lonsdaleite Ge
functional: GFN1-xTB (tight binding)
minimum optical phonon frequency ω_min at the Γ point (imaginary modes negative): 49.09 1/cm

Pb2GeSn [P3m1]
functional: PET-OMat-S (machine-learned potential)
volume per atom: 35 Å3/atom

GaAl4As5 [Cm]
functional: HSE06@PBE
calculated band gap Eg: 2.1 eV

LiAu2 [No. 164]
functional: optB88-vdW
minimum optical phonon frequency ω_min at the Γ point (imaginary modes negative): 32.80 1/cm